First-principles data

We ran DFT (r2SCAN) on Na2PdH2 (I4/mmm) and found that its density is 3.64 g/cm3, its E_hull (compound itself excluded from the hull) is -45 meV atom⁻¹ and its density of states at the Fermi level is 0.07 per eV per atom. We ran DFT (r2SCAN) on Zn4Si4Sb3As5 (P1) and found that its density is 4.90 g/cm3, its E_hull (compound itself excluded from the hull) is 41 meV atom⁻¹ and its cohesive energy is 3.07 eV per atom. When BaHo2S4 (Pnma) is calculated with r2SCAN+rVV10, the density is 5.63 g/cm3 and the E_hull (compound itself excluded from the hull) is -76 meV atom⁻¹. Measurements on it find a density of 5.5 g/cm³ (CaFe2O4 type, X-ray density). When K2LaO(AsO4) (Ima2) is calculated with DFT (r2SCAN), the density is 4.14 g/cm3 and the cohesive energy is 4.85 eV per atom. When SiI2 (P-3m1) is calculated with r2SCAN+rVV10, the density is 4.58 g/cm3, the E_hull (compound itself excluded from the hull) is 310 meV atom⁻¹ and the cohesive energy is 2.61 eV per atom. When K2AgBi (Cmcm) is calculated with r2SCAN+rVV10, the density is 4.72 g/cm3, the E_hull (compound itself excluded from the hull) is -17 meV atom⁻¹ and the cohesive energy is 2.29 eV per atom. We ran r2SCAN+rVV10 on CsPO2S (P-1) and found that its density is 3.35 g/cm3, its E_hull (compound itself excluded from the hull) is 15 meV atom⁻¹ and its cohesive energy is 4.55 eV per atom. When KPdTlAs2 (Cmcm) is calculated with r2SCAN+rVV10, the density is 6.29 g/cm3, the E_hull (compound itself excluded from the hull) is 45 meV atom⁻¹ and the cohesive energy is 3.14 eV per atom.